Simulation summary

When GaCoNi₂Se₄ (space group P1, #1) is calculated with r²SCAN, the stabilisation energy of non-collinear magnetic order with respect to the lowest-energy collinear order is 0.0 meV per magnetic atom, the noncollinear stabilization energy with the crystal structure held fixed is 0.0 meV per magnetic atom, the stabilisation energy of non-coplanar magnetic order with respect to the lowest-energy planar or collinear order is 0.0 meV per magnetic atom, the stabilization energy of the most stable spin configuration found, collinear or not, relative to the trial's own configuration is 0.0 meV per magnetic atom, the net magnetisation per magnetic atom with non-collinear spins allowed is 0.00 μ_B and the magnetization allowing for noncollinear spins is 0.00 T.
When MnLa₂H₇ (space group R3̄m, #166) is calculated with DD-r²SCANH with spin-orbit coupling, the calculated band-gap energy is 2.66 eV.
We ran r²SCAN+U+rVV10 on vanadium(III) bromide (space group P6₃/mcm, #193) and found that its mass per unit volume is 4.26 g/cc and its signed distance to the hull of all other phases (positive above) is 34 meV atom⁻¹. Experimentally, VBr3 (R-3) has a density of 4.2 g/cm³ (293 K, pyknometry).
We ran r²SCAN on BeYRbF₆ (space group P2₁/m, #11) and found that its mass per unit volume is 4.00 g/cc, its signed distance to the hull of all other phases (positive above) is -20 meV atom⁻¹ and its E_coh is 5.44 eV per atom.
We ran r²SCAN on Ta₃Sc₂N₅ (space group P6̄m2, #187) and found that its net spin moment is 0.00 Bohr magnetons per atom.
When InBiBa₂Se₅ (space group Cmc2₁, #36) is calculated with GGA-PBE, the mass per unit volume is 5.82 g/cc, the signed distance to the hull of all other phases (positive above) is -24 meV atom⁻¹ and the E_coh is 3.65 eV per atom. In the lab, it shows a density of 6.049 g/cm³ (single crystal, 293 K, X-ray density, single-crystal X-ray diffraction).
When PtZrAs (space group F4̄3m, #216) (no spin) is calculated with r²SCAN, the mean atomic volume is 20.2 Å³/atom.
We ran r²SCAN on RhGdC₆ (space group P6̄2m, #189) and found that its mean atomic volume is 11.8 Å³/atom.